Computed values

DFT (PBEsol) predicts that CoPd₆Si₇ (space group P4/mmm) has a bulk modulus B_0 of 183 GPa.
DFT (PBEsol) gives Cu₈Fe₂Pt (space group C2/m) a magnetic moment of 0.48 μB per atom.
Experimentally, CrSi (P213) has a band gap of 0 eV (metallic, no gap). DFT (r2SCAN) gives CrSi (chromium monosilicide) (space group P2₁/c) a calculated electronic band gap of 0.00 eV.
MGGAC predicts that BrFeN₃O₃ (space group P6₃mc) (under 1 GPa) (remark: doubtful) has an electron effective mass of 6.03 m_0.
DFT (r2SCAN) gives IrSe₁₂Y₆ (space group R-3) (remark: doubtful: the result may have an error that comes from the set-up or the analysis) an average first-shell bond length around the Se site of 2.816 Å.
DFT (LDA) predicts that As₂PdSrZn (space group I-4m2) has an electronic density of states near the Fermi level (within about 0.2 eV) of 0.454 states/eV per atom.
rev-vdW-DF2 gives V2Pt2Se5Te3 (space group P3m1) (spins alternating (0001) planes) a magnetic moment of 0.00 μB per atom.
rVV10 predicts that Ga₂Ni₂Se₅ (space group P-3m1) has an electronic density of states near the Fermi level (within about 0.2 eV) of 0.505 states/eV per atom, a G_VRH of 21.01 GPa, an E_Hill of 54.67 GPa, a stiffness matrix element C11 of 100.2 GPa, a stiffness matrix element C12 of 37.00 GPa and a stiffness matrix element C13 of 21.92 GPa.
MACE-MPA-0 (machine-learned potential) predicts that CdO₂Se₂Sr₂Zn (space group P3m1) (lattice parameters set to Sr₂CdZnO₂S₂ values) has a stiffness matrix element C44 of 30.27 GPa, a VRH Poisson's ratio of 0.347, a polycrystalline longitudinal sound velocity of 4.567 km s⁻¹, a polycrystalline transverse sound velocity of 2.211 km s⁻¹ and a Debye characteristic temperature from elastic data of 269.1 K.
MACE-MPA-0 (machine-learned potential) predicts that O₁₂Pd₂SeSr₂Te (space group C2) (remark: without LO-TO splitting) has a highest optical phonon frequency at Γ of 627 cm^-1.
DFT (r2SCAN) gives F₆PdSn (space group R-3m) (remark: doubtful: the cell is unstable against strain in DFT) a stiffness matrix element C11 of 50.47 GPa, a stiffness matrix element C12 of 90.39 GPa, a stiffness matrix element C13 of 52.76 GPa, a stiffness matrix element C33 of 147.8 GPa and a stiffness matrix element C44 of 21.37 GPa.
DFT (r2SCAN) gives In4Al3NP6 (space group R3m) a ΔE_f of -0.41 eV per atom.
hybrid DFT (HSE06) gives S₆Si₅ (space group C2/m) (remark: doubtful: it includes the strain energy of another functional's geometry) a ΔE_f of -0.02 eV per atom.
EAM (force field) gives CuNi₂Zr₂ (space group C2/c) a V/N of 14.7 A^3/atom.
GLLB-SC gives γ-tellurium(IV) oxide ([010], [100] shear strain component = +6.75%) a hole effective mass m_h* harmonically averaged over directions of 3.551 m_0.
PET-OMAD-S (machine-learned potential) gives AgPd₂Sr₂ (space group Immm) a ΔE_f of -0.50 eV per atom.
DFT (PBEsol) predicts that FeNiPt₆ (space group P4/mmm) ((001) plane strained biaxially by +4.5%) has an electronic density of states near the Fermi level (within about 0.4 eV) of 1.299 states/eV per atom, a spin polarization near E_F of -15.45 %, a maximum local spin moment of 3.210 μ_B and a half-trace of the in-plane stress tensor (compression negative) of 9.092 GPa.
HSEsol predicts that CrIr₆Ru₂ (space group C2/m) has a calculated electronic band gap of 0.00 eV.
HISS+SOC gives AlPd₂Si (space group P2₁/c) an electronic density of states near the Fermi level (within about 0.4 eV) of 0.178 states/eV per atom.
DFT (r2SCAN) gives AlCFe₂Ru (space group P4/mmm) a magnetic moment of 0.79 μB per atom.
hybrid DFT (HSE06) gives AgMo₄ (space group I4/m) a calculated electronic band gap of 0.00 eV.
PET-OMat-S (machine-learned potential) predicts that alpha-Cu₄Ti ((001) plane strained biaxially by +3%) has a ΔE vs. the undeformed cell of 5.625 meV/atom and a half-trace of the in-plane stress tensor (compression negative) of 2.098 GPa.
MVS gives B₄Sb₅Sc (space group I-4) a hole effective mass m_h* harmonically averaged over directions of 0.408 m_0.
hybrid DFT (HSE06) predicts that PdTa₆V₂ (space group Immm) has a calculated electronic band gap of 0.00 eV.